Computed values

Crystal; System; Theory; Remark; Segregation energy from its most stable site in bulk W (negative if bound) [eV]
interstitial carbon at the asymmetric Σ27 grain boundary (1 -4 1)/(-11 -4 5) in body-centred cubic tungsten (35.4° misorientation); site ranked 26 of 77 from the most stable by a learned potential, 0.78 solute atoms per nm²; DFT-PBEsol; not checked against measurements; -1.72